Calculated properties

Calculations on HgO2PbTl2 (P21/m, #11) with r2SCAN+rVV10 shifted to the HSE06 gap yield a refractive index at long wavelengths of 3.00, an electronic permittivity of 9.01, a refractive index at 589 nm of 3.53, a birefringence at long wavelengths of 0.394, a birefringence at 589 nm of 0.346 and an onset of direct absorption at 1 per μm of 1.25 eV.